A Mg atom occupying a Ti lattice site (next to 4 Co, 1 Ir and 9 Ti) in CoIrTi4 in P4/mmm, #123 (1 out of 16) was studied in DFT-r2SCAN, where its unit cell dimension a equals 3.036 Å, its c lattice constant equals 9.752 Å, its average of the 14 shortest interatomic distances from the doping site equals 2.898 Å and its change in average atomic volume equals 0.893 %.
Within DFT-PBEsol, Zr5Zn4Ga in P4/mmm is found to have a unit cell dimension a of 3.079 Å, a c lattice constant of 18.83 Å, a ρ_calc of 7.325 g/cc, a mean distance to the closest neighbouring atom of 2.873 Å and a shortest interatomic distance d_min of 2.863 Å.
Within DFT-r2SCAN, an Ir atom occupying a Sc lattice site in monoclinic wolframite NbO4Sc (1 out of 8) is found to have a unit cell dimension a of 4.800 Å, a b of 5.689 Å, a c lattice constant of 5.090 Å, an average of the 6 shortest interatomic distances from the doping site of 2.055 Å and a change in average atomic volume of -0.467 %.
Within DFT-r2SCAN, CNb2 in Pbcn, #60 is found to have a unit cell dimension a of 4.959 Å, a b of 6.259 Å and a c lattice constant of 5.428 Å.
Within DFT-HSE06, a Te atom occupying a Sb lattice site in Ca4SSb2 in I-42d, #122 (1 out of 8) is found to have a unit cell dimension a of 9.133 Å, a c lattice constant of 9.767 Å, an average of the 8 shortest interatomic distances from the doping site of 3.312 Å and a change in average atomic volume of 2.220 %.
Ag2SrTe2 in P-3m1, #164 was studied in DFT-HSE06, where its unit cell dimension a equals 4.712 Å, its c lattice constant equals 7.698 Å, its ρ_calc equals 6.265 g/cc, its mean distance to the closest neighbouring atom equals 2.978 Å and its shortest interatomic distance d_min equals 2.891 Å.
Within DFT-r2SCAN, an Ag atom occupying an Al lattice site in rhombohedral AlLaO3 in R-3c, #167 (1 out of 8) is found to have a unit cell dimension a of 5.443 Å, a c lattice constant of 13.21 Å, an average of the 6 shortest interatomic distances from the doping site of 2.091 Å and a change in average atomic volume of 3.597 %.
BrOYb in P4/nmm, #129 was studied in r²SCAN+D3(BJ), where its unit cell dimension a equals 3.732 Å. Experimentally, it has a = 3.785 Å (PbFCl type).